First-principles data

r²SCAN run on calcium palladium telluride CaPdTe in #186 finished: 3d-projected local density of states at the Fermi level per eV per calcium atom = 0.001, 4d-projected local density of states at the Fermi level per eV per palladium atom = 0.003, 5s-projected local density of states at the Fermi level per eV per tellurium atom = 0.001, 5p-projected local density of states at the Fermi level per eV per tellurium atom = 0.005
r²SCAN run on intermetallic Y₂AuZn in #123 finished: interband ε2 at 3 eV = 9.6, interband ε2 at 5 eV = 5.3
r2SCAN shifted to the HSE06 gap run on CaMg3Si3O10 in P-1 finished: refractive index at 21° from [001] at a wavelength of 589 nm = 1.67, refractive index n at 29° from [100] (λ = 589 nm) = 1.67, RI at 589 nm (vibration direction 47° from b) = 1.68
r²SCAN run on intermetallic Pd₅Cu₂Ag₅ in #12 finished: cell volume per atom = 15.3 Å³/atom
r2SCAN shifted to the HSE06 gap run on sodium gold arsenide Na₅AuAs₂ in #166 finished: static refractive index n(0) = 2.81, ε∞ = 7.88, index of refraction at 589 nm = 3.80, Δn(λ → ∞) = 0.867, birefringence Δn at 589 nm = 2.270, photon energy at which the direct absorption coefficient reaches 1 μm⁻¹ = 1.57 eV
r2SCAN+rVV10 run on calcium lanthanum yttrium selenide CaLa₂YSe₄ in #10 finished: Bader volume averaged over Ca sites = 13.5 Å3, Bader volume averaged over La sites = 23.7 Å3, Bader volume averaged over Y sites = 16.2 Å3, Bader volume averaged over Se sites = 33.2 Å3
r2SCAN+rVV10 run on TeOF2 in P21 finished: stiffness coefficient c44 = 30.4 GPa, stiffness coefficient c55 = 11.7 GPa, stiffness coefficient c66 = 44.2 GPa, stiffness coefficient c15 = 5.2 GPa, stiffness coefficient c25 = -5.2 GPa, stiffness coefficient c35 = 6.8 GPa
r²SCAN run on potassium lead fluoride K₅Pb₂F₁₃ in #12 finished: E(VB) − E(VB−1) = 0.00 eV
r2SCAN+rVV10 run on WMoSe4 in P-6m2 finished: dE_g/dP = -86.7 meV/GPa, calculated ∂Eg/∂(ln V) = 3.38 eV, calculated aV (lowest direct gap) = -1.01 eV, bulk modulus (K) = 38.9 GPa
r2SCAN+U run on lithium chromium tin fluoride LiCrSnF₆ in #149 finished: energy above hull (E_hull) = 24 meV atom⁻¹, mass density = 4.06 g/cm3, formation enthalpy with spin-orbit coupling = -2.849 eV atom⁻¹
r²SCAN run on intermetallic Sc₁₂Co₅Ga in #71 finished: Ga 4p orbital occupancy per atom = 3.0, normalized first moment of the occupied Ga 4p projected density of states about EF = -1.69 eV
r²SCAN run on KSr2OsO5 in Immm finished: nearest-neighbour bond length d(Os–O) = 1.94 angstrom, nearest-neighbour bond length d(Sr–O) = 2.44 angstrom, nearest-neighbour bond length d(K–O) = 2.98 angstrom
r2SCAN+U+rVV10 run on rubidium titanium chloride Rb₃TiCl₆ in #2 finished: effective electron mass at 10° to the [11̄0] direction = 5.5 m_0, effective electron mass at 13° to the [110] direction = 11 m_0, effective electron mass at 16° to the ab-plane normal = 17 m_0
r²SCAN run on CeNi2 in Fd-3m finished: unscreened free-electron (Drude) plasma energy = 2.93 eV, energy of the lowest plasmon mode = 13.66 eV, solar absorptance of an opaque sample = 36 %, fraction of daylight transmitted by a 10-nm-thick film = 11 %, avg. Im ε_inter for λ from 800 to 2500 nm = 60
r²SCAN run on titanium vanadium sulfide TiVS₃ in #11 finished: DOS(EF) = 0.25 per eV per atom
r²SCAN run on intermetallic Ti₂FeGa₂ in #141 finished: Weiss temperature θW = 18 K
r²SCAN run on LaMg2Zn2Sn2 in R-3m finished: reflectance at 450 nm = 64 %, reflectance at 550 nm = 59 %, reflectance at 633 nm = 56 %, reflectance at 650 nm = 56 %
r2SCAN shifted to the HSE06 gap run on dolomite-type SrSn(BO₃)₂ finished: real part of the refractive index at 589 nm with the electric field perpendicular to c = 1.74, n (E ∥ c, λ = 589 nm) = 1.67
r²SCAN run on MgGa2Ge2 in P-3m1 finished: DOS(EF) = 0.24 per eV per atom
r2SCAN+U+rVV10 run on lead copper manganese chloride PbCu₂MnCl₈ in #2 finished: cell volume per atom = 23.7 Å³/atom
r²SCAN run on Ag3Au3Zn2 in Cmcm finished: bulk resistivity times mean free path along the axis where the product is largest = 13.2 ×10⁻¹⁶ Ω m²
r²SCAN run on intermetallic Mo₅Fe in #65 finished: cell volume per atom = 15.1 Å³/atom
r²SCAN run on strontium iridium palladium arsenide Sr₂IrPd₃As₄ in #115 finished: bulk modulus (K) = 95.7 GPa
r2SCAN+rVV10 run on Ba6 S5 Te1 in #12 finished: Ba 5p orbital occupancy per atom = 6.0, mean energy of the filled barium 5p states measured from the valence band edge = -11.89 eV, Te 5s orbital occupancy per atom = 1.8, mean energy of the filled tellurium 5s states measured from the valence band edge = -8.88 eV, Te 5p orbital occupancy per atom = 5.4, mean energy of the filled tellurium 5p states measured from the valence band edge = -0.58 eV